Computed values

Crystal  Symmetry  System  Theory  Remark  Result
TaN  Fm-3m  free-standing 0.22 nm thick (100) film, 1 atomic layer  r²SCAN  not checked against measurements; magnetic here, unlike the bulk, perhaps spuriously  energy per atom relative to the bulk crystal at 0 K 0.959 eV/atom; excess energy per unit nominal surface area at 0 K 1.59 J m-2
Al3Ir  P63/mmc  free-standing 1.35 nm diameter [2-1-10] nanowire, 40 atoms per repeat, as Al30Ir10  PBEsol on rescaled r2SCAN geometries  not checked against measurements  energy per atom relative to the bulk crystal at 0 K 0.494 eV/atom; excess energy per unit nominal surface area at 0 K 1.75 J m-2
OsSi  Pm-3m, #221  unsupported (110) film with a thickness of 0.42 nm, made, 2-atomic-layer-thick film  PBEsol on rescaled r2SCAN geometries  not checked against measurements  energy per atom relative to the bulk crystal at 0 K 0.887 eV/atom; excess energy per unit nominal surface area at 0 K 2.33 J m-2
Nb  Im-3m, #229  isolated [100] nanowire with a diameter of 2.05 nm, made, 60-atom repeat unit  r²SCAN  not checked against measurements  energy per atom relative to the bulk crystal at 0 K 0.522 eV/atom; excess energy per unit nominal surface area at 0 K 2.35 J m-2
TaSi<sub>2</sub>  P6<sub>2</sub>22, #180  unsupported (0001) film with a thickness of 1.09 nm, made, 5-atomic-layer-thick film  PBEsol on rescaled r2SCAN geometries  not checked against measurements  energy per atom relative to the bulk crystal at 0 K 0.430 eV/atom; excess energy per unit nominal surface area at 0 K 2.62 J m-2
Al<sub>3</sub>Hf  I4/mmm, #139  unsupported (112) film with a thickness of 0.23 nm, made, D0₂₂ (tI8) structure, 1 atomic layer  RPBE on rescaled r2SCAN geometries  not checked against measurements; the relaxation wasn't fully converged  energy per atom relative to the bulk crystal at 0 K 1.358 eV/atom; excess energy per unit nominal surface area at 0 K 1.46 J m-2
Cu<sub>2</sub>Al<sub>3</sub>  P-3m1, #164  unsupported (11-20) film with a thickness of 1.43 nm, made, 7-atomic-layer-thick film  PBEsol on rescaled r2SCAN geometries  not checked against measurements  energy per atom relative to the bulk crystal at 0 K 0.139 eV/atom; excess energy per unit nominal surface area at 0 K 1.10 J m-2
CoAl  Pm-3m  free-standing 1.91 nm diameter [110] nanowire, 102 atoms per repeat, as Al51Co51  PBEsol  not checked against measurements  energy per atom relative to the bulk crystal at 0 K 0.428 eV/atom; excess energy per unit nominal surface area at 0 K 2.91 J m-2
TiAl  P4/mmm  free-standing 2.95 nm thick (110) film, indices of the four-atom cell, 21 atomic layers, both faces Al-terminated  RPBE on rescaled r2SCAN geometries  not checked against measurements  formation energy per atom relative to the bulk compound at 0 K (chemical potential of excess atoms taken from aluminum metal) 0.080 eV/atom; E<sub>excess</sub>/A<sub>nominal</sub> at 0 K (surplus atoms vs. metallic Al) 1.15 J m-2
Ru2Si  Pnma  free-standing 0.8 nm thick (010) film, 4 atomic layers  RPBE on rescaled r2SCAN geometries  not checked against measurements  energy per atom relative to the bulk crystal at 0 K 0.417 eV/atom; excess energy per unit nominal surface area at 0 K 2.02 J m-2
Ru2Al3  I4/mmm  free-standing 1.43 nm thick (001) film, 10 atomic layers, both faces Al-terminated and cut 1.26 Å above the next Ru layer  PBEsol on rescaled r2SCAN geometries  not checked against measurements  energy per atom relative to the bulk crystal at 0 K 0.169 eV/atom; excess energy per unit nominal surface area at 0 K 1.43 J m-2
OsAl  Pm-3m, #221  isolated [111] nanowire with a diameter of 0.96 nm, made, Al<sub>14</sub>Os<sub>14</sub> per period, 28 atoms in total  PBEsol on rescaled r2SCAN geometries  not checked against measurements  energy per atom relative to the bulk crystal at 0 K 1.005 eV/atom; excess energy per unit nominal surface area at 0 K 2.88 J m-2
Re  P6<sub>3</sub>/mmc, #194  isolated [2-1-10] nanowire with a diameter of 0.45 nm, made, 3-atom repeat unit  RPBE on rescaled r2SCAN geometries  not checked against measurements  energy per atom relative to the bulk crystal at 0 K 2.765 eV/atom; excess energy per unit nominal surface area at 0 K 3.34 J m-2
Al<sub>3</sub>Zr  I4/mmm, #139  isolated [110] nanowire with a diameter of 0.48 nm, made, D0₂₃ structure, repeat unit Al<sub>4</sub>Zr<sub>2</sub> (6 atoms)  PBEsol on rescaled r2SCAN geometries  not checked against measurements  formation energy per atom relative to the bulk compound at 0 K (chemical potential of excess atoms taken from zirconium metal) 1.755 eV/atom; E<sub>excess</sub>/A<sub>nominal</sub> at 0 K (surplus atoms vs. metallic Zr) 1.98 J m-2
W<sub>2</sub>N  I4<sub>1</sub>/amd, #141  isolated [110] nanowire with a diameter of 0.78 nm, made, W<sub>16</sub>N<sub>8</sub> per period, 24 atoms in total  r²SCAN  not checked against measurements; partly reconstructed from the ideal cut; magnetic here, unlike the bulk, perhaps spuriously  energy per atom relative to the bulk crystal at 0 K 1.046 eV/atom; excess energy per unit nominal surface area at 0 K 2.70 J m-2
TiSi2  Cmcm  free-standing 0.95 nm diameter [001] nanowire, 18 atoms per repeat, as Ti6Si12  RPBE on rescaled r2SCAN geometries  not checked against measurements  energy per atom relative to the bulk crystal at 0 K 0.764 eV/atom; excess energy per unit nominal surface area at 0 K 2.02 J m-2
Ti  P6<sub>3</sub>/mmc, #194  isolated [10-10] nanowire with a diameter of 0.78 nm, made, 14-atom repeat unit  r²SCAN  not checked against measurements; partly reconstructed from the ideal cut; magnetic here, unlike the bulk, perhaps spuriously  energy per atom relative to the bulk crystal at 0 K 1.128 eV/atom; excess energy per unit nominal surface area at 0 K 2.03 J m-2
PtAl<sub>2</sub>  Fm-3m, #225  isolated [110] nanowire with a diameter of 1.05 nm, made, Al<sub>14</sub>Pt<sub>7</sub> per period, 21 atoms in total  PBEsol on rescaled r2SCAN geometries  not checked against measurements; partly reconstructed from the ideal cut  energy per atom relative to the bulk crystal at 0 K 0.614 eV/atom; excess energy per unit nominal surface area at 0 K 1.51 J m-2
HfN  Fm-3m  free-standing 2.25 nm thick (100) film, 10 atomic layers  RPBE on rescaled r2SCAN geometries  not checked against measurements  energy per atom relative to the bulk crystal at 0 K 0.082 eV/atom; excess energy per unit nominal surface area at 0 K 1.27 J m-2
Ta<sub>2</sub>N  P-3m1, #164  unsupported (0001) film with a thickness of 0.49 nm, made, slab of 3 atomic layers cleaved to leave Ta 1.26 Å above the underlying N plane on each face  PBEsol on rescaled r2SCAN geometries  not checked against measurements  energy per atom relative to the bulk crystal at 0 K 1.085 eV/atom; excess energy per unit nominal surface area at 0 K 3.21 J m-2
NbP  I4<sub>1</sub>md, #109  unsupported (112) film with a thickness of 1.75 nm, made, asymmetric slab of 16 atomic layers, Nb-terminated top surface  PBEsol on rescaled r2SCAN geometries  not checked against measurements  energy per atom relative to the bulk crystal at 0 K 0.267 eV/atom; excess energy per unit nominal surface area at 0 K 2.37 J m-2
Ni<sub>2</sub>Si  Pnma, #62  unsupported (010) film with a thickness of 0.74 nm, made, 4-atomic-layer-thick film  r²SCAN  not checked against measurements  energy per atom relative to the bulk crystal at 0 K 0.393 eV/atom; excess energy per unit nominal surface area at 0 K 2.19 J m-2
HfSi<sub>2</sub>  Cmcm, #63  unsupported (010) film with a thickness of 3.89 nm, made, slab of 26 atomic layers cleaved to leave Si 2.10 Å above the underlying Hf plane on each face  PBEsol on rescaled r2SCAN geometries  not checked against measurements  energy ΔE above the bulk crystal at T = 0 K with diamond-phase Si as the reservoir for atoms in excess of stoichiometry 0.090 eV/atom; surface energy per nominal area at 0 K (excess atoms referenced to diamond-cubic Si) 1.76 J m-2
TaC  Fm-3m, #225  unsupported (100) film with a thickness of 0.45 nm, made, 2-atomic-layer-thick film  r²SCAN  not checked against measurements  energy per atom relative to the bulk crystal at 0 K 0.565 eV/atom; excess energy per unit nominal surface area at 0 K 1.81 J m-2
Pd<sub>2</sub>Al<sub>3</sub>  P-3m1, #164  isolated [0001] nanowire with a diameter of 1.25 nm, made, Al<sub>24</sub>Pd<sub>16</sub> per period, 40 atoms in total  PBEsol on rescaled r2SCAN geometries  not checked against measurements  energy per atom relative to the bulk crystal at 0 K 0.520 eV/atom; excess energy per unit nominal surface area at 0 K 1.65 J m-2
Co  P6<sub>3</sub>/mmc, #194  unsupported (0001) film with a thickness of 3.96 nm, made, 20-atomic-layer-thick film  PBEsol  not checked against measurements  energy per atom relative to the bulk crystal at 0 K 0.082 eV/atom; excess energy per unit nominal surface area at 0 K 2.53 J m-2
Pt<sub>2</sub>Si  I4/mmm, #139  unsupported (112) film with a thickness of 0.2 nm, made, thickness of 1 atomic plane  r²SCAN  not checked against measurements  energy per atom relative to the bulk crystal at 0 K 1.620 eV/atom; excess energy per unit nominal surface area at 0 K 1.71 J m-2